Simulation summary

* monolayer ZrS2 on a polar monolayer of CuInP2Se6, √3×√3 on 1×1 cells, rotated by 30°, the polar layer strained to fit: r2SCAN+rVV10 (remark: not checked against measurements) in-plane biaxial strain of the CuInP$_{2}$Se$_{6}$ layer -0.74 %, lone-CuInP$_{2}$Se$_{6}$-layer potential step magnitude on this lattice 0.375 V, in-plane biaxial strain of the ZrS$_{2}$ layer 0.00 %